ordered AgTe₀.₅S₀.₅ [Pc], neutral S vacancy defect, 32-atom supercell, referenced to the pure elements
functional: PBEsol
formation energy: 0.7 eV

Sn₅Ge₃Si₄ [P1], neutral Ge vacancy defect (next to 2 Si and 2 Sn), 24-atom supercell, referenced to the pure elements
functional: HSE06
remark: doubtful: it includes the strain energy of another functional's geometry
formation energy: 1.6 eV

WSeTe [Pmmn], neutral Se vacancy, 24-atom cell, from the pure elements
functional: r2SCAN+rVV10
formation energy: 3.4 eV

HfZr₁₂Zn₃ [P4/mmm], neutral Zr-on-Zn antisite defect (site 1 of 2), 32-atom supercell, referenced to the pure elements
functional: r2SCAN+D3(BJ)-ATM
formation energy: 1.6 eV

KGdS₂ [R3̄m], neutral Gd vacancy defect, 28-atom supercell, referenced to the pure elements
functional: MACE-MPA-0 (machine-learned potential)
formation energy: 8.5 eV

ZnO [R3m], neutral Zn vacancy defect (site 3 of 3), 24-atom simulation cell, O-rich chemical potentials
functional: BEEF-vdW
remark: doubtful: it includes the strain energy of another functional's geometry
formation energy: 2.3 eV

In₆GaAlN₈ [P3m1], neutral He at an interstitial site, 32-atom supercell, referenced to the pure elements
functional: PET-OMat-S (machine-learned potential)
formation energy: 1.0 eV

ZrTi₂SnS₈ [P2/m], neutral Sn-on-Ti antisite defect (site 2 of 2), 24-atom supercell, referenced to the pure elements
functional: HSE06+D3(BJ)
remark: doubtful: it includes the strain energy of another functional's geometry
formation energy: 3.1 eV

Ag₆Cu [I4/mmm], neutral Ag vacancy defect (site 2 of 3), 35-atom simulation cell, Cu-rich chemical potentials
functional: SOGGA11
remark: doubtful: it includes the strain energy of another functional's geometry
formation energy: 0.5 eV

Na4BaAs2 [R-3m], neutral As vacancy, 28-atom cell, from the pure elements
functional: r2SCAN
formation energy: 3.7 eV

RuCl2Br [Cc], neutral Ru vacancy, 32-atom cell, from the pure elements
functional: r2SCAN+D3(BJ)
formation energy: 2.2 eV

KCu₄S₃ [P4/mmm], neutral Cu vacancy defect, 32-atom supercell, referenced to the pure elements
functional: PET-MAD-S 1.6 (machine-learned potential)
formation energy: 0.4 eV

Ca₂RhPt₃Sn₄ [P4̄m2], neutral Rh-on-Pt antisite defect (4-fold site), 30-atom supercell, referenced to the pure elements
functional: HSE06
remark: doubtful: it includes the strain energy of another functional's geometry
formation energy: -0.1 eV

portlandite CaH₂O₂, neutral Ca vacancy defect, 45-atom supercell, referenced to the pure elements
functional: r2SCAN+D3(BJ)
formation energy: 11.3 eV

Ag₆Cu₅Al [Amm2], neutral Cu vacancy defect (next to 7 Ag and 5 Cu), 36-atom supercell, referenced to the pure elements
functional: r2SCAN+D3(BJ)
formation energy: 0.8 eV